Calculated properties

| Crystal | Method | Remark | Reaction energy (each species adsorbed separately) [eV] |
|---|---|---|---|
| decomposition of adsorbed CH3C to adsorbed CH3 and adsorbed atomic carbon on the Rh(100) surface | RPBE//rev-vdW-DF2 | not checked against measurements | 0.30 |